## ZrO2:Ni (9.38 cat%) in the monoclinic P21/c phase with compensating V_O on 4.69% of sites, no applied stress, one SQS realization with cell contents Zr29Ni3O61
r²SCAN+rVV10 results
mean Born effective charge of Ni: 2.18 e
mean Born effective charge of Zr: 5.22 e
mean Born effective charge of O: -2.59 e

## P42/nmc tetragonal ZrO2, Ni on 6.25% of cation sites, compensating O vacancies on 3.12% of O sites, no applied stress, one SQS realization with cell contents Zr30Ni2O62
r²SCAN+rVV10 results
mean Born effective charge of Ni: 2.16 e
mean Born effective charge of Zr: 5.37 e
mean Born effective charge of O: -2.67 e